Simulation summary

| crystal | space group | functional | result |
|---|---|---|---|
| monoclinic ZnSrCsCl5 | C2/c, no. 15 | r²SCAN+rVV10 | nearest neighbours (Zn–Cl) 2.27 Å; nearest neighbours (Sr–Cl) 2.75 Å; nearest neighbours (Cs–Cl) 3.27 Å |
| tetragonal Ir2HoSi2 | P4/nmm, no. 129 | DFT-r2SCAN | nearest neighbours (Ir–Si) 2.35 Å; nearest neighbours (Ho–Ir) 3.11 Å |
| Zr7Rh3 | P63mc | DFT-r2SCAN | nearest neighbours (Zr–Rh) 2.63 Å |
| orthorhombic Y3O4Cl | Cmcm, no. 63 | DFT-r2SCAN | nearest neighbours (Y–O) 2.15 Å; nearest neighbours (Y–Cl) 3.13 Å |
| monoclinic NaMgPSO3·9H2O | P2_1, no. 4 | r²SCAN+rVV10 | nearest neighbours (H–O) 0.97 Å; nearest neighbours (P–O) 1.53 Å; nearest neighbours (Mg–O) 2.01 Å; nearest neighbours (P–S) 2.06 Å; nearest neighbours (Na–O) 2.30 Å |
| orthorhombic Sn4OF6 | P2_12_12_1, no. 19 | DFT-r2SCAN | nearest neighbours (Sn–O) 2.07 Å; nearest neighbours (Sn–F) 2.08 Å |
| Ca4Al3Sn | Pmm2 | DFT-r2SCAN | nearest neighbours (Al–Al) 2.63 Å; nearest neighbours (Al–Sn) 2.76 Å; nearest neighbours (Ca–Al) 3.26 Å; nearest neighbours (Ca–Sn) 3.28 Å |
| Sr2Pd6SnB | R-3m | DFT-r2SCAN | nearest neighbours (Pd–B) 2.09 Å; nearest neighbours (Pd–Sn) 2.68 Å; nearest neighbours (Sr–Pd) 3.12 Å |
| triclinic Al2Ni13 | P-1, no. 2 | DFT-r2SCAN | nearest neighbours (Ni–Ni) 2.42 Å; nearest neighbours (Ni–Al) 2.44 Å |
| cubic InCa3Cs4Br12 | Im-3m, no. 229 | r²SCAN+rVV10 | nearest neighbours (Ca–Br) 2.83 Å; nearest neighbours (In–Br) 2.84 Å; nearest neighbours (Cs–Br) 4.01 Å |
| rhombohedral Au4Mg2ScCa | R-3m, no. 166 | DFT-r2SCAN | nearest neighbours (Sc–Au) 2.77 Å; nearest neighbours (Mg–Au) 2.83 Å; nearest neighbours (Ca–Au) 3.00 Å |
| tetragonal Ga9ZnZr2 | P4/mmm, no. 123 | DFT-r2SCAN | nearest neighbours (Zr–Ga) 2.85 Å; nearest neighbours (Ga–Ga) 2.86 Å; nearest neighbours (Zn–Ga) 2.86 Å |
| Rb2TaSBr5 | I4mm | r²SCAN+rVV10 | nearest neighbours (Ta–S) 2.19 Å; nearest neighbours (Ta–Br) 2.56 Å; nearest neighbours (Rb–Br) 3.64 Å |
| Ba2ErRuO6 | Fm-3m | DFT-r2SCAN | nearest neighbours (Ru–O) 1.96 Å; nearest neighbours (Er–O) 2.20 Å; nearest neighbours (Ba–O) 2.94 Å |
| Ta2Ga3Al | C2/m | DFT-r2SCAN | nearest neighbours (Ga–Ga) 2.48 Å; nearest neighbours (Ta–Al) 2.74 Å |
| tetragonal PdCoLaP2 | P4/nmm, no. 129 | DFT-r2SCAN | nearest neighbours (Co–P) 2.28 Å; nearest neighbours (Pd–P) 2.54 Å; nearest neighbours (La–P) 3.06 Å |